Simulation summary

Crystal & Symmetry & Functional & Result \\
\hline
IrCuAgO4 & Imma & r2SCAN & Cu–O nearest-neighbor distance 1.95 Å; Ir–O nearest-neighbor distance 1.98 Å; Ag–O nearest-neighbor distance 2.23 Å \\
ScCeH2Br4 & P-6m2 & r2SCAN+rVV10 & Ce–H nearest-neighbor distance 2.20 Å; Sc–H nearest-neighbor distance 2.20 Å; Sc–Br nearest-neighbor distance 2.83 Å; Ce–Br nearest-neighbor distance 2.99 Å \\